Simulation summary

defect complex of an oxygen vacancy and an added hydrogen atom near the a-Al2O3/a-InGa3Zn2O8 heterointerface, 5.2 Å into the amorphous Al2O3 from interface 1 by HISS (remark: one site in one model; a metastable level in HSE06; the passivant doesn't stay bonded at the defect; the same calculation in HSE06 missed its lab check) → (+2/+1) charge transition level above the a-InGa3Zn2O8 VBM 1.70 eV